LuGaPAs (Pmm2), +0.8% biaxial strain in the (010) plane by PBEsol => frequency of the lowest Γ-point optical mode (negative values denote imaginary frequencies) 50.59 1/cm
ordered Sn₀.₁Si₀.₄Ge₀.₅ (Cm), -1.5% uniaxial strain along [010] by PBE => calculated lowest direct band-gap energy E_dir 0.543 eV
IrPt2PdSi4 (Pm) by MACE-MPA-0 (machine-learned potential) (remark: without LO-TO splitting) => ω_max(Γ) 375 1/cm
Bi₇Sb (R3m), +1% uniaxial strain along [0001] by PBE => lattice parameter a 9.096 Å, c-axis length 12.27 Å, D_calc 8.982 g/cm3, average distance from each atom to its closest neighbor 3.061 Å, distance from bismuth to the closest atom in its first coordination shell 3.026 Å, maximum distance from Bi to its first-shell neighbors 3.101 Å